According to PBE0-D3(BJ)/SMD//B3LYP-D4 with no outer waters, the displacement of 2 H<sub>2</sub>O from [Zn(H<sub>2</sub>O)<sub>6</sub>]²⁺(aq) by C<sub>5</sub>H<sub>7</sub>O<sub>2</sub>⁻(aq) to form [Zn(C<sub>5</sub>H<sub>7</sub>O<sub>2</sub>)(H<sub>2</sub>O)<sub>4</sub>]⁺(aq) (ligand, in any protonation state: acetylacetonate) (remark: the same calculation in ωB97M-V/SMD missed its lab check; the method's mean absolute error on like measurements is 8.8 log units) has a log10 of the stability constant at 25 °C of 13.8. At the ωB97M-V//ωB97X-D3(BJ) level, O⁺ elimination from WO<sub>2</sub>Br<sub>2</sub>⁺ in vacuum to yield WOBr<sub>2</sub> (remark: not checked against measurements; a ground state's spin is unsure) shows a reaction energy for dissociation at 0 K of 9.31 eV. At the scalar-relativistic r2SCAN level, a free pair of neutral molybdenum and rhodium atoms (lowest-energy state found, μ > 0 for Rh(δ+) polarity) shows an electric dipole moment μ(r = 1.3 Å) of -1.10 D, an electric dipole moment μ(r = 1.4 Å) of -1.12 D, an electric dipole moment μ(r = 1.5 Å) of -1.15 D, an electric dipole moment μ(r = 1.6 Å) of -1.24 D, an electric dipole moment μ(r = 1.8 Å) of -1.51 D and an electric dipole moment μ(r = 2 Å) of -0.66 D. According to transition-state theory on ωB97M-V//r2SCAN+rVV10, ethanethiol adsorbed on a-Si<sub>3</sub>N<sub>4</sub> with an areal density of 4.3 per nm² for NH<sub>2</sub> and 4.3 per nm² for NH (supercell area 1.16 nm², p<sub>gas</sub> = 10 Pa) (remark: not checked against measurements; one patch of a glass that a learned potential made; the slab has a lower form) has a log₁₀ of the equilibrium fractional surface coverage of the undissociated molecule at 250 °C, reactions excluded of -6.8. According to RPBE on r2SCAN geometries, interstitially incorporated Pt in amorphous Ta<sub>2</sub>N (largest interstitial voids as initial sites, relaxed, arithmetic mean over sites) (remark: not checked against measurements; a learned potential made the glass) has a solution energy with bulk platinum as the reference state of -0.95 eV. According to transition-state theory on HSE06-D3(BJ)//r2SCAN+rVV10, the reaction O-H* + O-HfI3* → (O)2HfI2* + HI (later ligand exchange; following O-H* + HfI4 → O-HfI3* + HI; the grafted Hf is bonded to one O and one OH of the surface) on OH-covered a-SiO<sub>2</sub> with 4.1 OH nm⁻² (slab model with a 1.45 nm² lateral cell) (remark: r2SCAN+rVV10 missed its lab check on barriers; one patch of a glass that a learned potential made; the products lie above the transition state) has a log10 of k in 1/s for the activated step at a temperature of 100 °C of 7.2, a log10 of k in 1/s for the activated step at a temperature of 200 °C of 8.5, a log10 of k in 1/s for the activated step at a temperature of 300 °C of 9.3 and a log10 of k in 1/s for the activated step at a temperature of 400 °C of 9.9. According to PBEsol ΔSCF on r2SCAN+rVV10 geometries, a surface Ga atom (bonded to 3 N, and to O of the adsorbate; level with the adsorbate-free surface's top heavy atom; Ga-N 1.85 to 1.96 Å, Ga-adsorbate O 1.90 Å) beside reacted acetylacetone (enol) (split into C5H7O2 (on Ga) and H (on N)) on bare, unpassivated (10-10) GaN (adsorbate coverage of 1.01 per nm²) (remark: its lab check passed, but had no case like this; its calibration, in a metal, may not carry over; other products may be lower) has a Ga 2p3/2 BE (vs. E<sub>vac</sub> of the adsorbate-free surface, one-point calibration to experiment) of 1121.63 eV. At the ωB97X-D3(BJ) level, gaseous Co(SiCl3)(CO)4⁻ (doublet, anion of: tetracarbonyl(trichlorosilyl)cobalt) shows an energy of zero-point vibrations of 1.013 eV. According to r2SCAN meta-GGA, an In atom (bonded to 6 O; to 5 O without the defect; 3.81 Å from the defect) at an O vacancy holding one H (charge -1; as H on metal; the missing O was bonded to 1 In, 2 Ga and 1 Zn; nearest metals Ga at 1.3 Å, In at 1.7 Å, Zn at 2.7 Å, Ga at 3.1 Å and Zn at 3.3 Å) in In-Ga-Zn oxide (amorphous, 2:1:3 metal atomic ratio) (remark: not checked against measurements; a learned potential made the glass; metals trap two of the electrons, and in HSE06 such forms are almost never as stable as charge +1; without the cell's charged background, about 0.2 eV higher per unit of positive charge; with the core hole its sign may differ) has an In 1s binding energy shift without final-state effects, relative to the In average in the defect-free film of 0.09 eV and an initial-state In 1s core-level shift (CLS) from the same atom's binding energy in the pristine structure of -0.23 eV. According to r2SCAN meta-GGA, F on O's site in amorphous In-Ga-Zn oxide (In:Ga:Zn = 3:1:2) (at an O site originally bonded to In at 2.08 Å, In at 2.16 Å, In at 2.20 Å, In at 2.28 Å) (remark: a learned potential made the glass; not checked against measurements; one site in one model) has a reaction energy E<sub>r</sub> for occupying the vacant O site from ½F<sub>2</sub> (charge state going from 0 to +1, electron chemical potential at the CBM, negative if downhill) of -4.47 eV and a reaction energy E<sub>r</sub> for occupying the vacant O site from ½F<sub>2</sub> (charge state going from +2 to +1, electron chemical potential at the CBM, negative if downhill) of -4.64 eV. According to transition-state theory on CCSD(T)//PBE0-D3(BJ), the gas-phase reaction ZnMe2 + HF → ZnMeF + CH4 (remark: not checked against measurements; the barrier from the reactants' complex may be much higher) has a log10 of the effective first-order rate constant in s⁻¹ for 100 Pa of coreactant at 200 °C of -0.7, a log10 of the effective first-order rate constant in s⁻¹ for 100 Pa of coreactant at 300 °C of 0.1 and a log10 of the effective first-order rate constant in s⁻¹ for 100 Pa of coreactant at 400 °C of 0.7. At the DD-RSH-CAM level, a sulfur-for-oxygen substitution (SO) in tetragonal germania (remark: a charge may not be stable; the host's gap may be too wide) shows a charge-state transition level (+1/+2) referenced to the VBM of 2.07 eV, a charge-state transition level (+1/+2) under the CBM of 3.16 eV, a charge-state transition level (0/+1) referenced to the VBM of 2.26 eV and a donor ionization energy (0/+1) of 2.98 eV. According to CCSD(T)//ωB97X-D3(BJ), the gas-phase ligand exchange SiH3N(CH3)2 + AlH3 → SiH4 + AlH2(N(CH3)2) (remark: not checked against measurements) has a Δ<sub>r</sub>H(298 K) of -57.3 kJ mol⁻¹. At the LAK on r2SCAN geometries level, an In atom (bonded to 5 O at 2.06 to 2.53 Å) in In-Ga-Zn oxide (amorphous, 1:2:1 metal atomic ratio) (defect-free, melt-quenched sample 2) (remark: such values missed their lab check, which had only other elements; a learned potential made the glass) shows a ¹¹⁵In quadrupolar coupling constant C_Q of -211 MHz. At the B2GP-PLYP-D3(BJ)//ωB97X-D3(BJ) level, cleavage of the MoO<sub>2</sub>Cl<sub>2</sub>–H<sub>2</sub>O bond in gas-phase MoO<sub>2</sub>Cl<sub>2</sub>(OH<sub>2</sub>) (remark: not checked against measurements) shows a bond dissociation energy (BDE) at 0 K of 0.36 eV. According to optB88-vdW//rev-vdW-DF2, CpH* on Pt(111) (remark: the same calculation in rev-vdW-DF2 missed its lab check on binding energies) has a Gibbs free energy change on adsorption (harmonic) at 200 °C and 10 Pa of -0.81 eV, a Gibbs free energy change on adsorption (harmonic) at 300 °C and 10 Pa of -0.51 eV and a Gibbs free energy change on adsorption (harmonic) at 400 °C and 10 Pa of -0.22 eV. At the r2SCAN meta-GGA level, oxygen interstitial (O_i) in low-density amorphous InGaZnO<sub>4</sub>, density 5.53 g/cc (charge 0, as a peroxide ion, with O bonded to Zn at 2.00 Å, In at 2.12 Å, Zn at 2.35 Å, In at 2.64 Å, and O bonded to In at 2.09 Å) (remark: a learned potential made the glass) shows a d(O–O) of 1.491 Å, a harmonic wavenumber of the highest localised defect vibration (host immobilised) of 875 1/cm and a ⟨q<sub>Bader</sub>⟩ of those O atoms of -0.70 e. According to rev-vdW-DF2//r2SCAN+rVV10, the reaction Ge2H6(g) → GeH3* + GeH3* (dissociative adsorption) at the two atoms of one dimer (bare Si and bare Si) on H-terminated Si<sub>0.25</sub>Ge<sub>0.75</sub>(001)-(2×1) apart from the reaction site (slab model with a 2.51 nm² lateral cell) (remark: not checked against measurements; one random arrangement of the alloy) has a ΔE<sub>ads</sub> before reaction (negative if bound) of -0.50 eV and an energy of the product at the best site found, relative to the separated reactants of -2.36 eV. According to scalar-relativistic r2SCAN, a free pair of neutral hydrogen and lead atoms (energetically most favorable electronic state identified) has a HOMO energy at 0.07 Å of -5.49 eV, a HOMO energy at 0.1 Å of -5.49 eV, a HOMO energy at 0.125 Å of -5.47 eV, a HOMO energy at 0.15 Å of -5.45 eV, a HOMO energy at 0.2 Å of -5.44 eV and a HOMO energy at 0.25 Å of -5.42 eV. According to r2SCAN-D4//ωB97X-D3(BJ), the gas-phase dissociative electron attachment e⁻ + Ir(SiH3)(CO)2 → Ir(CO)2 + SiH3⁻ (remark: not checked against measurements; includes a large, rough spin-orbit shift) has a reaction threshold energy from thermochemistry at 0 K of 1.59 eV. According to optB88-vdW//rev-vdW-DF2, the step SiH<sub>4</sub>* + Cl* → SiH<sub>3</sub>* + HCl* on the Ru/Si-terminated (110) facet of RuSi in the CsCl structure (remark: not checked against measurements) has a reaction energy E<sub>rxn</sub>, non-interacting separate adsorbates of 0.69 eV. According to ωB97M-V//ωB97X-D3(BJ), the polar dissociation of an isolated SiCl<sub>2</sub>I molecule to SiClI⁺ and Cl⁻ by electron impact (remark: not checked against measurements) has a reaction threshold energy from thermochemistry at 0 K of 8.34 eV. At the ωB97X-D3(BJ) level, gaseous Si(OtBu)⁻ (triplet, anion of: (tert-butoxo)silicon) shows an internuclear separation R(Si–O) of 1.745 Å. According to HSE06 hybrid DFT, Fe-doped m-Hf<sub>0.5</sub>Zr<sub>0.5</sub>O<sub>2</sub> (P21/c), 12.5 cat% Fe, with 3.12% compensating O vacancies (stress-free, Hf<sub>14</sub>Zr<sub>14</sub>Fe<sub>4</sub>O<sub>62</sub> SQS supercell, one configuration) (remark: not checked against measurements) has a shortest axis of the pseudocubic unit cell of 5.124 Å, a middle pseudocubic lattice parameter of 5.154 Å and a pseudocubic long-axis length of 5.306 Å.